Computed values

amorphous ternary oxide containing indium and gallium in a mole ratio of 3 to 1, no defects, quench #5 / HSE06 ΔSCF on r²SCAN geometries (remark: such values missed their lab check; a learned potential made the glass) / change in mean BE(O 1s) − mean BE(In 3d) vs. crystalline In2O3: -0.02 eV / avg. O 1s − Ga 2p BE separation shift (sample minus β-Ga2O3 crystal): -0.39 eV